| compound | space group | case | functional | remark | result |
|---|---|---|---|---|---|
| baddeleyite-type hafnia | - | point defect Au$_\text{Hf}$, spin state with total moment 0 μB for defect charge -1 and 1 μB for defect charge -2 | HSE06 + one-dimensional multiphonon theory | the host also self-traps holes; other routes probably dominate; such values missed their lab check badly, and real capture can be far faster | hole capture cross-section σ$_{p}$ at 300 K via direct multiphonon emission, defect charge q = -2 before capture 2.1e-23 cm²; hole capture cross-section σ$_{p}$ at 150 K via direct multiphonon emission, defect charge q = -2 before capture 2e-24 cm²; hole capture cross-section σ$_{p}$ at 450 K via direct multiphonon emission, defect charge q = -2 before capture 3.2e-22 cm²; direct multiphonon rate coefficient for hole capture at T = 300 K into the defect with initial charge q = -2 1.4e-16 cm³/s; E$_{a}$ of the hole-capture cross-section σ$_{p}$(T) around 300 K (initial charge state q = -2) 0.15 eV |
| sapphire (aluminum oxide) | - | point defect Ir$_\text{Al}$, spin state with total moment 0 μB for defect charge 0 and 1 μB for defect charge -1 | HISS + one-dimensional multiphonon theory with HSE06 coupling | from an extrapolated curve; such values missed their lab check badly, and real capture can be far faster | direct nonradiative multiphonon electron capture cross section at T = 300 K, initial charge state 0 3.1e-15 cm² |
| beta-silicon nitride | - | point defect Ti$_\text{Si}$, spin state with total moment 1 μB for defect charge -1 and 2 μB for defect charge -2 | DD-r2SCAN + one-dimensional multiphonon theory with HSE06 coupling | other routes probably dominate; depends on where the coupling is taken; such values missed their lab check badly, and real capture can be far faster | direct nonradiative multiphonon electron capture cross section at T = 300 K, initial charge state -1 2.2e-20 cm² |
| 4H-silicon carbide | - | point defect Tc$_\text{Si}$, k configuration on the Si sublattice, M(q = +1) = 2 μ_B, M(q = 0) = 1 μ_B | r2SCAN + one-dimensional multiphonon theory with HSE06 coupling | other routes probably dominate; such values missed their lab check badly, and real capture can be far faster | hole capture cross-section σ$_{p}$ at 300 K via direct multiphonon emission, defect charge q = 0 before capture 2.9e-23 cm² |
| wurtzite gallium(III) nitride | P6$_{3}$mc | H$_\text{i}$–V$_\text{N}$, spin state with total moment 0 μB for defect charge +2 and 1 μB for defect charge +1 | DD-r2SCAN + one-dimensional multiphonon theory with HSE06 coupling | one charge is never the lowest (negative U); one vibration describes it poorly; from an extrapolated curve; near or past the s-wave limit, so it only shows fast capture; such values missed their lab check badly, and real capture can be far faster | direct nonradiative multiphonon electron capture cross section at T = 300 K, initial charge state +2 1.2e-12 cm² |
| diamond cubic Si | Fd-3m | Zn on Si's site next to interstitial H, net spin 1 μB at charge 0 and 0 μB at charge -1 | HSE06 + one-dimensional multiphonon theory | from an extrapolated curve; other routes probably dominate; such values missed their lab check badly, and real capture can be far faster | direct nonradiative multiphonon electron capture cross section at T = 300 K, initial charge state 0 2.1e-23 cm²; direct nonradiative multiphonon electron capture cross section at T = 450 K, initial charge state 0 1.3e-21 cm²; electron capture coefficient C$_{n}$ at 300 K by direct multiphonon capture, initial charge state 0 4.3e-16 cm³/s; apparent activation energy for thermally activated electron capture, from σ$_{n}$(T) near 300 K, capture at charge 0 0.26 eV |
| IGZO | P2/m | V$_\text{O}$–N$_\text{O}$, cation-ordered structure, O site coordinated by 2 Ga + 2 Zn (mean distance 1.99 Å) and O site coordinated by 2 Ga + 2 Zn (mean distance 1.99 Å), total magnetic moment 1 μB for q = +2 and 0 μB for q = +1, metastable configuration at q = +2 | HISS + one-dimensional multiphonon theory with HSE06 coupling | the pair isn't bound at some charges; other routes probably dominate; depends on where the coupling is taken; such values missed their lab check badly, and real capture can be far faster | direct nonradiative multiphonon electron capture cross section at T = 300 K, initial charge state +2 2.9e-22 cm² |